With r2SCAN, we obtain for the (211) surface plane of yttrium ruthenate (Y$_{2}$Ru$_{2}$O$_{7}$) (space group Fd$\bar{3}$m) (remark: may be polar) a surface energy γ of 1.77 J/m^2.

Calculations on the (331) surface plane of cesium bismuthide (Cs$_{3}$Bi) (space group Fm$\bar{3}$m) with r2SCAN yield a surface energy γ of 0.19 J/m^2.

Calculations on the MnGa$_{2}$ (212) surface (space group P$\bar{1}$) with r2SCAN yield a surface energy γ of 1.00 J/m^2.

With r2SCAN, we obtain for the VMnGa$_{5}$ (010) surface (space group Cmmm) a surface energy γ of 1.27 J/m^2.

With r2SCAN, we obtain for the TaCo$_{2}$B$_{2}$ (20$\bar{1}$) surface (space group C2/m) a surface energy γ of 2.78 J/m^2.

Calculations on the MgRh$_{2}$P (110) surface (space group Pnma) with r2SCAN yield a surface energy γ of 1.48 J/m^2.

Calculations on the CdSnSbP (011) surface (space group I2$_{1}$2$_{1}$2$_{1}$) with r2SCAN+rVV10 yield a surface energy γ of 0.67 J/m^2.

Calculations on the BaCaBiF$_{7}$ (110) surface (space group P2$_{1}$/c) with r2SCAN+rVV10 yield a surface energy γ of 0.52 J/m^2.

Calculations on the (111) surface plane of carbonyl diazide (CON$_{6}$) (space group Pnma) with r2SCAN+rVV10 yield a surface energy γ of 0.13 J/m^2.

With r2SCAN, we obtain for the Li$_{2}$Mg$_{3}$Si$_{2}$ (11$\bar{2}$0) surface (space group R$\bar{3}$m) a surface energy γ of 0.81 J/m^2.

Calculations on the (010) surface plane of phosphorus pentasulfide (P$_{4}$S$_{10}$) (space group P$\bar{1}$) with r2SCAN+D4 yield a surface energy γ of 0.12 J/m^2.

With r2SCAN, we obtain for the (150) facet of Sr2AuN (space group Cmcm) a surface energy γ of 0.56 J/m^2.

With r2SCAN, we obtain for the orthorhombic calcium stannate (121) surface a surface energy γ of 1.45 J/m^2.

Calculations on the (311) surface plane of lithium thiocyanate (LiSCN) (space group Pnma) with r2SCAN+rVV10 yield a surface energy γ of 0.27 J/m^2.

With r2SCAN, we obtain for the ordered InAs$_{0.875}$P$_{0.125}$ (100) surface (space group F$\bar{4}$3m) a surface energy γ of 0.77 J/m^2.

With r2SCAN+U, we obtain for the schafarzikite-type NiSb$_{2}$O$_{4}$ (210) surface a surface energy γ of 0.50 J/m^2.

With r2SCAN+rVV10, we obtain for the C$_{4}$N$_{4}$S$_{3}$ (110) surface (space group P2$_{1}$/m) a surface energy γ of 0.16 J/m^2.

With r2SCAN, we obtain for the Ca$_{4}$PI$_{5}$ (001) surface (space group C2/m) a surface energy γ of 0.15 J/m^2.

With r2SCAN, we obtain for the (101) surface of tetragonal WSi2 (space group I4/mmm) a surface energy γ of 2.27 J/m^2.

With r2SCAN, we obtain for the (31-1) surface of Mn5Co2 (space group C2/m) a surface energy γ of 1.98 J/m^2.

With r2SCAN, we obtain for the (001) surface of FePd12Sn3 (space group P4/mmm) a surface energy γ of 1.50 J/m^2.

Calculations on the Li$_{2}$AgSb (111) surface (space group F$\bar{4}$3m) with r2SCAN (remark: may be polar) yield a surface energy γ of 0.59 J/m^2.

Calculations on the Cd$_{2}$ZnTe$_{2}$Se (01$\bar{1}$3) surface (space group P3m1) with r2SCAN+rVV10 yield a surface energy γ of 0.45 J/m^2.

With r2SCAN, we obtain for the BaSrCu$_{2}$O$_{4}$ (113) surface (space group P4/mmm) a surface energy γ of 0.95 J/m^2.

Calculations on the (10$\bar{2}$) surface plane of uzonite (tetraarsenic pentasulfide) with r2SCAN+rVV10 yield a surface energy γ of 0.18 J/m^2.

Calculations on the AgAlGeTe$_{4}$ (211) surface (space group I$\bar{4}$) with r2SCAN yield a surface energy γ of 0.40 J/m^2.

With r2SCAN+rVV10, we obtain for the (201) surface plane of potassium thioantimonite (K$_{3}$SbS$_{3}$) (space group P2$_{1}$3) a surface energy γ of 0.37 J/m^2.

Calculations on the In$_{4}$GeS$_{3}$ (001) surface (space group I4/mmm) with r2SCAN yield a surface energy γ of 0.34 J/m^2.

With r2SCAN+rVV10, we obtain for the HgSnBi$_{2}$ (010) surface (space group Pmmn) a surface energy γ of 0.50 J/m^2.

Calculations on the As$_{2}$TeS$_{2}$ (001) surface (space group C2/m) with r2SCAN+rVV10 yield a surface energy γ of 0.23 J/m^2.

With r2SCAN, we obtain for the (010) surface of Mg6Ni (space group P-1) (no spin) a surface energy γ of 0.78 J/m^2.

Calculations on the CaAg$_{2}$GeSe$_{4}$ (001) surface (space group P$\bar{4}$2m) with r2SCAN yield a surface energy γ of 0.14 J/m^2.